When (111) cleavage through a layer of interstitial H in cubic Ir (iridium) (space group No. 225) (31.27 H atoms/nm² (2 per primitive in-plane cell), charge-neutral supercell, cleaved between atomic layers 2.22 Å apart) is calculated with r²SCAN (remark: the guests by themselves already part the crystal), the segregation energy per H atom from the bulk to the relaxed fracture surface (negative for an embrittler) is -1.11 eV and the change in relaxed work of separation ΔW_sep/W_sep,0 relative to the pure crystal is -110.1 %.